DFT results

formula & symmetry & case & method & remark & result \\
\hline
tetragonal TcKRb$_2$O$_4$(100) surface & No. 82 & 9.5 Å film & r2SCAN meta-GGA & - & conduction band minimum below the vacuum level 2.58 eV \\
Zr2AgAl & I4/mmm & (100) surface, 4.3 Å film & r2SCAN meta-GGA & - & E$_{surf}$ 1.66 J m-2 \\
rhombohedral ZrSHBr & No. 160 & - & PET-OMat-S+D3(BJ) (machine-learned potential) & - & cell volume per atom 17.5 A^3/atom \\
orthorhombic PdBa$_2$Te & No. 74 & - & DFT (PBEsol) & - & cell volume per atom 37.7 A^3/atom \\
orthorhombic NbTe$_5$ & No. 63 & v$_{\mathrm{Te}}^{×}$ (6-fold site), 36-atom cell, Nb-rich & mBEEF & doubtful: it includes the strain energy of another functional's geometry & formation enthalpy 0.17 eV \\
monoclinic Al$_3$NAsSb & No. 8 & v$_{\mathrm{N}}^{×}$ (site 1 of 2), 36-atom cell, from the pure elements & r2SCAN meta-GGA & doubtful: it includes the strain energy of another functional's geometry & formation enthalpy 2.60 eV \\
monoclinic AlGa$_5$AsSb$_5$ & No. 6 & F$_{\mathrm{i}}^{×}$, 24-atom cell & HSE06 hybrid DFT & - & calculated energy of the lowest unoccupied state relative to the highest occupied state 0.000 eV \\
monoclinic In$_2$Sb$_2$TeS$_5$ & No. 8 & - & DFT-LDA & - & ΔE$_{mix}$ vs. P3m1 InSbS$_3$ and P3m1 InSbTe$_3$ 57.36 meV/atom \\